DFT results

With rev-vdW-DF2//r²SCAN+rVV10, we obtain for the reaction O-Zr(NEtMe)3* + NH3 → O-Zr(NH2)(NEtMe)2* + HNEtMe (co-reactant's ligand exchange; following O-H* + Zr(NEtMe)4 → O-Zr(NEtMe)3* + HNEtMe; the grafted Zr is bonded to one O and one OH of the surface) on α-cristobalite SiO2(101) with 4.9 single silanols per nm² (1.63 nm² cell) (remark: r2SCAN+rVV10 missed its lab check on barriers; a lower path may exist) a transition-state energy relative to the adsorbed state of 0.59 eV, a transition state energy with respect to the isolated reactants of -0.16 eV, a ΔE‡_rev (referenced to an intermediate) of 0.30 eV and a max(Ej − Ei) over all states i and later states j of the reaction path, including the desorbed state of 1.28 eV.

With r²SCAN+rVV10, we obtain for the reaction Ge2H5* → GeH* + GeH4(g) (elimination from an adsorbed fragment; the group's GeH3 leaves with one of its own H atoms) at the two atoms of one dimer (Si-Ge2H5 and Si-H) on otherwise H-saturated Si(001)(2×1) (2.36 nm² surface cell) (remark: not checked against measurements; the saddle covers only part of the step) an activation barrier from the start of the path of 1.51 eV, a ΔE‡_rev (referenced to an intermediate) of 0.08 eV and a max(Ej − Ei) over all states i and later states j of the reaction path, including the desorbed state of 1.71 eV.